Calculated properties

KS in Fm-3m | LDA (remark: doubtful: it includes the strain energy of another functional's geometry) | ΔE (vs. P-62m phase): 694.5 meV atom⁻¹
monoclinic BaSb in C2/m | PBEsol+D3(BJ) (remark: doubtful: it includes the strain energy of another functional's geometry) | ΔE (vs. P-62m phase): 2.11 meV atom⁻¹
GdRhGa in Cmcm | r2SCAN (remark: doubtful: it includes the strain energy of another functional's geometry) | ΔE (vs. P-62m phase): 13.41 meV atom⁻¹
orthorhombic InNiY in Pnma | LDA (remark: doubtful: it includes the strain energy of another functional's geometry) | ΔE (vs. P-62m phase): 25.70 meV atom⁻¹
hexagonal AuScSn in P63/mmc | revTPSS (remark: doubtful: it includes the strain energy of another functional's geometry) | ΔE (vs. P-62m phase): 14.04 meV atom⁻¹
orthorhombic RuSiZr in Pnma | r²SCAN+SOC (remark: doubtful: it includes the strain energy of another functional's geometry) | ΔE (vs. P-62m phase): 10.16 meV atom⁻¹
hexagonal AuHgSc in P63/mmc | LDA (remark: doubtful: it includes the strain energy of another functional's geometry) | ΔE (vs. P-62m phase): -33.46 meV atom⁻¹
cubic TiO (titanium monoxide) in F-43m | HSE06 (remark: doubtful: it includes the strain energy of another functional's geometry) | ΔE (vs. P-62m phase): 523.9 meV atom⁻¹
orthorhombic GeMnSc in Pnma | r²SCAN+rVV10 (remark: not the ground state; doubtful: it includes the strain energy of another functional's geometry) | ΔE (vs. P-62m phase): 4.46 meV atom⁻¹
AgZn5 in F-43m | r2SCAN (remark: doubtful) | ΔE (vs. P-62m phase): 67.00 meV atom⁻¹
hexagonal GaRhZr in P-6m2 | SevenNet-l3i5 (machine-learned potential) | ΔE (vs. P-62m phase): 98.92 meV atom⁻¹